Computed values

PET-OMAD-S (machine-learned potential) run on monoclinic Sn4Pb4Se2Te5S (C2/m) (remark: doubtful: the cell and its end members may not have kept one structure) finished: energy of mixing from Pb2Sn2SeTe3 and Pb2Sn2SeS3 in the Cmmm structure = 4.872 meV/atom
CAM-B3LYP run on orthorhombic Sn4Pb4Se2TeS5 (Immm) (remark: doubtful: the cell and its end members may not have kept one structure) finished: energy of mixing from Pb2Sn2SeTe3 and Pb2Sn2SeS3 in the Cmmm structure = 27.09 meV/atom